Q: What does RPBE on rescaled rev-vdW-DF2 geometries give for atomic H on the Ru(10-10) surface (1.4 H atoms/nm², most stable site) (remark: the same calculation in rev-vdW-DF2 missed its lab check on pure metals)?
A: The H binding energy on the surface relative to half a gas-phase H2 molecule (negative if exothermic) is -0.43 eV.

Q: What does r2SCAN+rVV10 give for AlCl3 adsorbed on the hydroxylated bixbyite Y2O3 (111) surface (3.1 bridging OH nm⁻²) (coverage 0.52 per nm², intact) (remark: not checked against measurements)?
A: The E(adsorbate/surface) − E(surface) − ½E(Al2Cl6) is -3.40 eV.

Task: estimate the ωB97M-V//r2SCAN+rVV10 result for BH3 on OH/H-terminated Si(100)-(2×1), one of each per dimer, with the OH groups all on one side of the dimer row (coverage 0.85 per nm², intact) (remark: not checked against measurements).
Answer: E(adsorbate/surface) − E(surface) − ½E(B2H6) -0.17 eV

Q: What does HSE06-D3//r2SCAN+rVV10 give for AlMe3 adsorbed on the bare (10-10) surface of AlN (coverage 1.08 per nm², intact) (remark: not checked against measurements; at best metastable, as a reacted form is lower in r2SCAN+rVV10)?
A: The adsorption energy with respect to half a free trimethylaluminium dimer is -2.72 eV.

Task: estimate the r2SCAN+rVV10 on rescaled rev-vdW-DF2 geometries result for an adsorbed H atom on CoSi2(110) with mixed Co–Si termination (1.2 H atoms/nm², most stable site) (remark: the same calculation in rev-vdW-DF2 missed its lab check on pure metals).
Answer: H binding energy on the surface relative to half a gas-phase H2 molecule (negative if exothermic) -0.36 eV

Task: estimate the RPBE on rescaled rev-vdW-DF2 geometries result for an adsorbed Cl atom on the Rh(100) surface (1.7 Cl atoms/nm², most stable site) (remark: the same calculation in rev-vdW-DF2 missed its lab check on pure metals).
Answer: adsorption energy (Cl taken from gaseous HCl minus ½ H2, negative if exothermic) -0.97 eV

Task: estimate the HSE06-D3(BJ) on r2SCAN+rVV10 geometries result for one Xe atom on free-standing graphene with a ten-atom hole (two fused rings) whose 8 rim atoms each carry one H (remark: r2SCAN+rVV10 missed its lab check on the few such cases measured).
Answer: E_ads (physisorption, negative = bound) -0.219 eV

Q: What does RPBE give for BH3 adsorbed on TiN(111), with a full layer of NH in the places of the next N (coverage 1.08 per nm², intact) (remark: not checked against measurements; an idealized termination; a bond of the surface opens)?
A: The E(adsorbate/surface) − E(surface) − ½E(B2H6) is 0.25 eV.

Task: estimate the rev-vdW-DF2 result for H adsorbed on Sc-terminated ScSi(010) (axes c < a < b, 1.7 H atoms/nm², most stable site) (remark: this method missed its lab check on pure metals).
Answer: H binding energy on the surface relative to half a gas-phase H2 molecule (negative if exothermic) -0.34 eV

Q: What does rev-vdW-DF2 on r2SCAN+rVV10 geometries give for He/h-BN (one atom on a pristine free-standing monolayer) (remark: r2SCAN+rVV10 missed its lab check on the few such cases measured)?
A: The E_ads (physisorption, negative = bound) is -0.021 eV.

Task: estimate the RPBE-D3//r2SCAN+rVV10 result for AlCl3 adsorbed on fluorinated anatase TiO2(001), with 4.7 terminal F per nm² (coverage 0.78 per nm², intact) (remark: not checked against measurements; the real surface's reconstruction is left out).
Answer: E(adsorbate/surface) − E(surface) − ½E(Al2Cl6) -0.38 eV

Task: estimate the RPBE-D3(0) on r2SCAN+rVV10 geometries result for one N2 molecule on freestanding N-doped porous graphene (pore of one missing six-atom ring, 6 substitutional N atoms at the rim) (remark: r2SCAN+rVV10 missed its lab check on the few such cases measured).
Answer: adsorption energy (in its physisorption well on the way in, negative if bound) -0.161 eV and adsorption energy (in its physisorption well on the way out, negative if bound) -0.069 eV